CdGeTeO6 (P312) by DFT-r2SCAN -> volume 12.0 A^3/atom